formula  case  method  d(H–H) at the TS (bond formed) [Å]  R(Si-H) in the transition-state geometry, bond broken [Å]  lower bound on the size of the imaginary frequency along the reaction coordinate at the TS [cm⁻¹]
(111) surface of diamond covered with hydrogen except at the reaction site  reaction H(g) + SiH3* → SiH2* + H2(g) (abstraction by a radical) at a surface C atom, with an H-terminated C neighbour, 0.88 nm² supercell  r2SCAN+rVV10  2.04  1.49  118